Relaxed structures from a DFT study of the aqueous oxidation of the Si-Si bond of Si(SiH3)(OH)2-SiH3 (a cluster model of silicon) by HO2⁻; 4 further explicit waters, multistep oxidation

They can include metastable forms and fragments. Learned potentials proposed many of the starting structures.

The reactants' complex (17 H, 8 O and 3 Si atoms, charge -1, singlet), relaxed in B3LYP-D4 in a continuum of water:
28
pbc="F F F"
O -0.873 0.039 0.561
Si -0.478 -0.749 -0.788
O 0.886 -1.699 -0.609
Si -0.08 0.772 -2.564
Si -2.151 -2.287 -1.44
O 3.102 -0.4 1.865
O 2.999 -0.279 0.432
O -3.241 -0.42 1.68
O 0.571 -0.529 2.686
O 2.499 2.312 0.161
O -0.103 2.522 0.843
H 2.145 -0.478 2.161
H 1.675 -1.23 -0.24
H 1.212 1.502 -2.42
H -0.033 0.07 -3.881
H -1.155 1.802 -2.666
H -1.748 -3.076 -2.639
H -3.419 -1.585 -1.787
H -2.466 -3.261 -0.355
H 2.824 0.703 0.3
H -2.346 -0.258 1.262
H -3.185 -1.318 2.037
H 0.341 -1.43 2.959
H -0.006 -0.343 1.881
H 1.534 2.433 0.381
H 2.568 2.537 -0.78
H -0.628 3.073 0.244
H -0.447 1.58 0.716

The products' complex (17 H, 8 O and 3 Si atoms, charge -1, singlet), relaxed in B3LYP-D4 in a continuum of water:
28
pbc="F F F"
O 0.285 0.448 0.679
Si -0.755 -0.371 -0.216
O -0.641 -0.002 -1.837
Si -2.963 -0.035 0.504
Si 0.555 -3.154 0.392
O -0.458 -2 -0.192
O 2.059 -0.589 -2.587
O -0.768 2.696 -2.211
O 0.33 3.056 0.263
O 2.841 0.094 0.031
O 0.446 -0.094 3.285
H -1.681 3.02 -2.221
H -0.26 3.473 0.909
H -3.133 -0.414 1.935
H -3.345 1.401 0.38
H -3.953 -0.823 -0.283
H 1.108 -2.749 1.709
H 1.676 -3.382 -0.552
H -0.214 -4.412 0.549
H 0.708 -1.025 3.323
H -0.411 2.951 -1.32
H 0.309 2.074 0.483
H 2.452 -0.388 -1.708
H 1.106 -0.411 -2.448
H 1.889 0.223 0.32
H 3.164 -0.654 0.555
H 0.378 0.102 2.307
H -0.722 0.965 -2.049

An intermediate (17 H, 8 O and 3 Si atoms, charge -1, singlet), relaxed in B3LYP-D4 in a continuum of water:
28
pbc="F F F"
O 1.172 0.662 -1.269
Si 0.251 1.206 0.124
O 1.45 0.538 1.172
Si 0.576 3.526 -0.208
Si -1.258 1.306 2.04
O -1.27 0.653 -0.556
O -1.361 0.403 -2.029
O -1.675 -2.636 0.869
O 1.614 -2.008 -1.358
O 0.995 -2.23 1.36
O -1.126 -2.291 -1.845
H 0.608 0.701 -2.062
H 2.307 0.395 0.736
H -0.062 4.006 -1.473
H 2.019 3.901 -0.311
H 0.006 4.374 0.883
H -2.444 2.201 1.846
H -1.84 0 2.498
H -0.582 1.856 3.261
H -1.325 -0.595 -2.039
H -2.15 -1.87 1.226
H -0.73 -2.482 1.126
H 2.405 -2.235 -1.867
H 1.561 -1.013 -1.348
H 1.302 -2.345 0.434
H 1.112 -1.264 1.495
H -1.413 -2.439 -0.913
H -0.145 -2.322 -1.791
